| compound | symmetry | functional | result |
|---|---|---|---|
| SrMnInBr5 (strontium manganese indium bromide) | #15 | HSE | sizes of the largest moments within atomic spheres (Mn) 4.44 μB |
| Cs2CuMnBr6 (cesium copper manganese bromide) | #129 | HSE | sizes of the largest moments within atomic spheres (Mn) 4.40 μB; sizes of the largest moments within atomic spheres (Cu) 0.48 μB |